According to PBE, O3 Si1 Zn1 (space group R32, no. 155) (+1.2% strain applied along the [0001] axis) has an elastic strain energy of 1.376 meV atom⁻¹ and an applied uniaxial stress (σ > 0 for tension) of 4.353 GPa.
According to vdW-DF-C09, Fe2PtNi5 (space group Pmm2) (+3% uniaxial strain along [001]) has a DOS near EF (about ±0.4 eV) of 0.900 states/eV per atom, a spin polarization around the Fermi energy of -54.33 % and a largest atomic spin magnetic moment of 2.863 μ_B.